Computed values

[PBEsol on HSE06 geometries] monoclinic zirconia, Ti(Zr)–La(Zr) center, charge 0, spin 1/2, about C1 symmetry, nucleus: O with 3 Zr at 2.05 to 2.18 Å, 2.71 Å from the atom with the most spin (remark: a lower, rearranged state exists): isotropic hyperfine parameter a for ¹⁷O = -2.22 MHz, ¹⁷O anisotropic HFCC A_aniso (A∥ = A_iso + 2A_aniso) = -4.94 MHz, eQV_zz/h at the ¹⁷O nucleus = -0.47 MHz, N↑ − N↓ in the atom's Voronoi cell = 0.031 electrons
[r2SCAN on HSE06 geometries] monoclinic HfO2 in P21/c, Sn on Hf's site next to W on Hf's site, charge +1, spin 1/2, about C1 symmetry, nucleus: O with 1 W at 1.97 Å and 2 Hf at 2.10 to 2.17 Å, 1.97 Å from the atom with the most spin (remark: in a test radical the isotropic part was over 25% off the all-electron value): isotropic hyperfine parameter a for ¹⁷O = -3.12 MHz, ¹⁷O anisotropic HFCC A_aniso (A∥ = A_iso + 2A_aniso) = -5.51 MHz
[r2SCAN on HSE06 geometries] θ-Al2O3 in C2/m, Hf on Al's site next to a vacancy of O, charge 0, spin 1/2, on the Al site with 6 O at a mean 1.93 Å and the O site with 3 Al at a mean 1.79 Å, about Cs symmetry, nucleus: O with 3 Al at 1.78 to 1.87 Å, 3.95 Å from the atom with the most spin, mean of 2 alike (remark: in a test radical the isotropic part was over 25% off the all-electron value): isotropic hyperfine parameter a for ¹⁷O = 1.65 MHz, ¹⁷O anisotropic HFCC A_aniso (A∥ = A_iso + 2A_aniso) = -1.06 MHz
[DD-PBE0 on HSE06 geometries] ordered Hf0.5Zr0.5O2 in Pc, N(O)–Ga(Hf) center, polar orthorhombic phase, Hf and Zr in alternate (001) planes, charge -1, spin 1/2, on the O site with 2 Hf and 1 Zr at a mean 2.11 Å, about C1 symmetry, nucleus: O with 2 Zr at 2.05 to 2.15 Å and 1 Hf at 2.13 Å, 2.86 Å from the atom with the most spin (remark: this charge is never the stable one): isotropic hyperfine parameter a for ¹⁷O = -8.25 MHz, ¹⁷O anisotropic HFCC A_aniso (A∥ = A_iso + 2A_aniso) = -3.69 MHz, eQV_zz/h at the ¹⁷O nucleus = 1.80 MHz, N↑ − N↓ in the atom's Voronoi cell = 0.021 electrons